First-principles data

Ru thermal ALD on Ru(0001) with RuOF4 as the precursor and H2O as the co-reactant, doses: 10 Pa for 2 s then 100 Pa for 10 s, with 5 s purges by a mean-field microkinetic model on RPBE//rev-vdW-DF2 (worse than guessing on published processes) (remark: this model missed its lab check; etching; that may be false, as this functional puts deposition too far uphill; etching may be this functional's error) => net Ru growth per cycle (400 °C) -1.9 atoms/nm²